DFT results

We ran RPBE on N at the coincidence interface of Cu(001) with TiN(001) (one solute atom per 0.83 nm², matched at 13:9 surface cells, rotated by 33.7°, TiN strained by 1.5% and 1.5%) (remark: the same calculation in r2SCAN missed its lab check; an idealized interface, with no sites tried inside the TiN) and found that its change in ideal work of separation per segregant atom, Rice-Wang thermodynamic model, segregant on the Cu fracture surface (negative if embrittling) is -0.43 eV.
We ran DFT (r2SCAN) on interstitial C at the coincidence interface of RuAl(110) with O-terminated α-quartz SiO2(0001) (one solute atom per 1.26 nm², matched at 10:6 surface cells, rotated by 0°, SiO2 strained by 1.1% and -1%) (remark: this method missed its lab check; an idealized interface, with no sites tried inside the SiO2; the partner has distorted; may not be fully relaxed; the host has moments that may be an artifact; the interface was relaxed in a higher electronic state; the conductor would break within itself first; the fracture surfaces are metastable; the bare oxygen-rich face may have a lower form) and found that its Rice-Wang change in cleavage work per impurity atom (negative when embrittling), impurity left on the RuAl side of the cleaved interface is -0.23 eV and its solute effect on work of separation, ΔW_sep per unit area, solute on the RuAl cleavage surface is -0.03 J/m^2.
We ran DFT (r2SCAN) on hcp Ru Σ7 (21-30)[0001] symmetrical tilt grain boundary with Y impurity (one solute atom per 0.61 nm²) (remark: only its sign was checked against measurements; the host has moments that may be an artifact) and found that its Rice-Wang ΔW_sep per solute, most favorable free-surface site on either side of the fracture (< 0 embrittling) is -0.85 eV and its change in work of separation per unit area (solute at its most stable site on either fracture surface) is -0.22 J/m^2.
We ran RPBE on sigma-5 (210)[001] symmetric tilt grain boundary in fcc Au with B impurity (one solute atom per 0.76 nm²) (remark: only its sign in r2SCAN was checked against measurements) and found that its Rice-Wang ΔW_sep per solute, most favorable free-surface site on either side of the fracture (< 0 embrittling) is -0.12 eV.
We ran DFT-PBEsol on W replacing Si at the (131) twin boundary in C54-phase TiSi2 (one solute atom per 0.73 nm², with a the shortest axis and c the longest) (remark: not checked against measurements) and found that its Rice-Wang ΔW_sep per solute, most favorable free-surface site on either side of the fracture (< 0 embrittling) is 0.08 eV.
When Cl substitutional for Al at the θ-CuAl2 (211) twin boundary (one solute atom per 0.74 nm²) is calculated with DFT-PBEsol (remark: not checked against measurements), the free-surface minus interface segregation energy per solute atom (Rice-Wang, negative = embrittling), with the solute at its as-cleaved surface site is -2.22 eV.
When Rh at the Cu/β-Si3N4 coincidence phase boundary, (111) plane of Cu against (0001) plane of β-Si3N4 (one solute atom per 0.50 nm², matched at 9:1 surface cells, rotated by 0°, Si3N4 strained by -0.3% and -0.3%) is calculated with RPBE (remark: the same calculation in r2SCAN missed its lab check; an idealized interface, with no sites tried inside the Si3N4; the conductor would break within itself first; the fracture surfaces are metastable; includes a transfer of charge that parted faces wouldn't have), the Rice-Wang change in cleavage work per impurity atom (negative when embrittling), impurity left on the Si3N4 side of the cleaved interface is 1.35 eV.
We ran RPBE on interstitial F at the coincidence interface of Al3Sc(111) with O-terminated α-quartz SiO2(0001) (one solute atom per 0.87 nm², matched at 3:4 surface cells, rotated by 30°, SiO2 strained by 1.7% and 1.7%) (remark: the same calculation in r2SCAN missed its lab check; an idealized interface, with no sites tried inside the SiO2; the partner has distorted; a lower structure may exist; on the faces it's nearly two separate defects; the conductor would break within itself first; the fracture surfaces are metastable; the bare oxygen-rich face may have a lower form) and found that its Rice-Wang change in cleavage work per impurity atom (negative when embrittling), impurity left on the Al3Sc side of the cleaved interface is -0.14 eV.
We ran DFT-PBEsol on Mo at the coincidence interface of Rh(111) with N-terminated TiN(111) (one solute atom per 1.00 nm², matched at 16:13 surface cells, rotated by 13.9°, TiN strained by -0.4% and -0.4%) (remark: the same calculation in r2SCAN missed its lab check; an idealized interface, with no sites tried inside the TiN) and found that its change in ideal work of separation per segregant atom, Rice-Wang thermodynamic model, segregant on the Rh fracture surface (negative if embrittling) is 0.45 eV.
We ran RPBE on Ga at the Σ13 (431) symmetric tilt grain boundary about [-111] in bcc Mo (one solute atom per 1.01 nm²) (remark: only its sign in r2SCAN was checked against measurements) and found that its Rice-Wang ΔW_sep per solute, most favorable free-surface site on either side of the fracture (< 0 embrittling) is -1.13 eV.
When P substituting for Ru at the Σ7 (321)[-111] symmetric tilt grain boundary in CsCl-type RuAl (one solute atom per 1.00 nm²) is calculated with DFT-PBEsol (remark: not checked against measurements), the Rice-Wang ΔW_sep per solute, most favorable free-surface site on either side of the fracture (< 0 embrittling) is -1.66 eV.
We ran RPBE on S at the Cu(111)/W(110) coincidence interface (one solute atom per 1.11 nm², matched at 10:8 surface cells, rotated by 5.3°, W strained by -0.3% and -2.3%) (remark: the same calculation in r2SCAN missed its lab check; an idealized interface, with no sites tried inside the W; the conductor would break within itself first) and found that its change in ideal work of separation per segregant atom, Rice-Wang thermodynamic model, segregant on the W fracture surface (negative if embrittling) is -3.12 eV.